First-principles data

r²SCAN gives Ce2ZrTiN5 [#36] a volume of 13.3 Å³/atom.
r²SCAN gives Ba3HfRu2O9 [#194] a quadrupole coupling size (Ru) of 112 MHz and a highest NQR line (Ru) of 33.5 MHz.